First-principles data

TlPd₅Se in P4/mmm | r2SCAN | average volume per atom: 16.9 Å3/atom
AgIn4 in Ccce | PBE | E_f: 0.01 eV/atom
SnZrPb₂O₆ in P4mm | r2SCAN | hole eff. mass (directional harmonic avg.): 0.682 mₑ
Ge2BiSb3Te8 in Pm | HSE06@PBE (remark: doubtful: the step to a band edge, which was taken from another method's bands, may not hold here) | computed direct band gap: 0.475 eV
TaNbO5 in Pm, +2% uniaxial strain along [001] | MACE-MPA-0 (machine-learned potential) (remark: doubtful) | strain energy Es: 1.926 meV atom⁻¹ | uniaxial stress σ (positive in tension): 2.108 GPa
calcite (CaCO₃) | PW91 | computed direct band gap: 5.174 eV
S in P3₂21, +3% uniaxial strain along [1-100] | PET-MAD-S 1.6+D3(BJ) (machine-learned potential) | strain energy Es: 0.585 meV atom⁻¹ | uniaxial stress σ (positive in tension): 0.228 GPa
PtIr₂TiSi₄ in Pm, -2% uniaxial strain along [010] | PBEsol | average volume per atom: 14.9 Å3/atom
NaCl-type CdSe | PBEsol+SOC | density of states N(E) averaged over approximately EF ± 0.2 eV: 0.315 states/eV per atom | average Fermi velocity: 3.984 10⁵ m/s
Ni₇Pd₂Fe₂Mn in Pmm2, +0.8% uniaxial strain along [010] | SevenNet-l3i5 (machine-learned potential) | average volume per atom: 12.0 Å3/atom
Al4TeSe2S, sheet, +1.5% biaxial strain in its plane | PBE+D3(BJ) | strain energy Es: 3.864 meV atom⁻¹ | average in-plane stress σ2D (+ tensile, − compressive): 1.260 N/m
β-Ti, at 2 GPa | PBE | density of states N(E) averaged over approximately EF ± 0.2 eV: 2.235 states/eV per atom | average Fermi velocity: 3.013 10⁵ m/s | elastic stiffness c11: 100.2 GPa | elastic stiffness c12: 120.2 GPa | elastic stiffness c44: 42.22 GPa